DFT results

| compound | space group | case | functional | remark | result |
|---|---|---|---|---|---|
| trigonal PbSnBi2 | P3m1 | at the lattice parameters of PbGeBi2 | GGA-PBE | - | mean density of states in a window of roughly ±0.2 eV centred on EF 0.469 states/eV per atom |
| ordered NbMoS2.5Se1.5 | - | free-standing 2D crystal | revPBE | - | mean density of states in a window of roughly ±0.2 eV centred on EF 0.566 states/eV per atom |
| orthorhombic NiCu | Pmmn | - | PW91 | - | mean density of states in a window of roughly ±0.2 eV centred on EF 0.958 states/eV per atom; average Fermi velocity 2.308 10⁵ m/s |
| orthorhombic FePtNi | Imm2 | - | BLYP | - | mean density of states in a window of roughly ±0.2 eV centred on EF 0.810 states/eV per atom; average Fermi velocity 3.396 10⁵ m/s; spin polarisation near the Fermi level -57.16 %; largest local spin magnetic moment μ_spin 2.963 μ_B |
| orthorhombic MnFePtNi5 | Immm | +2% axial strain in the [001] direction | r²SCAN | - | mean density of states in a window of roughly ±0.2 eV centred on EF 0.461 states/eV per atom; spin polarisation near the Fermi level -35.96 %; largest local spin magnetic moment μ_spin 3.586 μ_B |
| tetragonal ordered W0.5Mo0.5O3 | P4/mmm | - | DFT-LDA | doubtful | mean density of states in a window of roughly ±0.2 eV centred on EF 0.126 states/eV per atom |
| B1 lanthanum monoselenide | - | - | GGA-PBE | - | mean density of states in a window of roughly ±0.2 eV centred on EF 0.634 states/eV per atom; average Fermi velocity 6.510 10⁵ m/s |
| monoclinic Pt3Cd3Sn2 | Pm | -3% (001) biaxial strain, out-of-plane dimension fixed | GGA-PBEsol | - | mean density of states in a window of roughly ±0.2 eV centred on EF 0.305 states/eV per atom; average in-plane stress (tensile positive) -10.01 GPa |